Simulation summary

LaNiIn5 [P4/mmm]
functional: r2SCAN meta-GGA
average Bader charge of La: 1.23 e
average Bader charge of Ni: -0.52 e
average Bader charge of In: -0.14 e

Y2InSi2 [Pbam]
functional: r2SCAN meta-GGA
average Bader charge of Y: 1.55 e
average Bader charge of In: -0.58 e
average Bader charge of Si: -1.26 e